formula  system  functional  remark  lowest-energy removal cost among the sites examined, any ligands taken off the surface [eV]
HCl-treated amorphous InGaZnO4 (bare before treatment, 1.7 HCl/nm² adsorbed)  removal of one surface atom as ZnCl2(g), 1.16 nm² surface cell  rev-vdW-DF2//r²SCAN+rVV10  not checked against measurements; a rebuilt layer, which a real surface needn't reach; an upper bound; one patch of a glass that a learned potential made  2.96